HSE06-D3(BJ)//r2SCAN+rVV10 predicts that the reaction Co(CO)3(NO) → Co(CO)2(NO)* + CO (neutral ligand's displacement) on (0001)-oriented α-Al2O3 with a hydroxylated surface, 15.3 bridge-bonded OH per nm² (periodic surface cell, 1.37 nm²) (remark: not checked against measurements; its electronic state is in doubt) has an adsorption energy prior to reaction, negative for binding of -0.56 eV, a reaction energy with both reactants and products at infinite separation of 0.27 eV, a reaction energy at the most stable site found, from separated reactants to separated products of 0.20 eV, an energy of reaction from isolated reactants to adsorbed products, before any product desorbs of 0.02 eV and a desorption energy of the volatile product of 0.25 eV.
rev-vdW-DF2//r2SCAN+rVV10 gives the etch step (*Ge)2(*GeH)Ge(SH) + HF(g) → (*Ge)2(*GeH)GeF + H2S(g) (HF replacing SH) on Ge(100)-(2×1) surface with one SH and one H per dimer (all SH on the same side of the dimer row) (the Ge atom with initial neighbours S 2.27 Å, Ge 2.45 Å, Ge 2.46 Å, Ge 2.51 Å, cleaving its 2.27 Å bond, 1.28 nm² slab cell) (remark: not checked against measurements) a pre-reaction adsorption energy (negative = favorable) of -0.45 eV, an E_rxn (non-interacting products minus non-interacting reactants) of 0.19 eV, a ΔE_rxn from isolated reactants to adsorbed products (before desorption) of -0.07 eV and an E_des of the gaseous product of 0.26 eV.
HSE06-D3(BJ)//r2SCAN+rVV10 with a ωB97M-V cluster correction gives the etch step (*O)2SiF2 + HF(g) → (*O)SiF3 + *OH (HF breaking the Si-O back bond; once the site has reacted with 2 HF) on α-quartz SiO2(0001), fully dehydroxylated, Si–O–Si bridged (supercell cross-section 1.44 nm²) (remark: not checked against measurements) a pre-reaction adsorption energy (negative = favorable) of -0.23 eV and a product energy relative to the separated reactants of -0.26 eV.
rev-vdW-DF2//r2SCAN+rVV10 gives the reaction N-SiH2Cl* + H → N-SiH2* + HCl (ligand's removal by a hydrogen atom; following N-H* + SiH2Cl2 → N-SiH2Cl* + HCl; the grafted Si is bonded to one NH of the surface) on beta-Si3N4 (0001) surface, 6.0 NH2/nm² + 6.0 NH/nm² (periodic surface cell, 1.50 nm²) (remark: not checked against measurements) an adsorption energy prior to reaction, negative for binding of -0.19 eV, a reaction energy with both reactants and products at infinite separation of 0.21 eV, an energy of reaction from isolated reactants to adsorbed products, before any product desorbs of 0.08 eV and a desorption energy of the volatile product of 0.13 eV.